First-principles data

formula; system; functional; remark; Ga 1s binding energy shift in the initial-state approximation, relative to the Ga mean in the pristine film [eV]; change in the atom's initial-state Ga 1s binding energy on introducing the defect [eV]
amorphous InGaZnO4; "Ga atom (bonded to 5 O; 3.85 Å from the defect) at an O vacancy holding two H (charge 0; as two H on metals; the missing O was bonded to 3 In and 1 Zn; nearest metals Zn at 1.9 Å, In at 2.2 Å, In at 2.2 Å, In at 2.3 Å and Zn at 3.0 Å)"; r²SCAN; "not checked against measurements; a learned potential made the glass; with the core hole its sign may differ"; 0.10; 0.03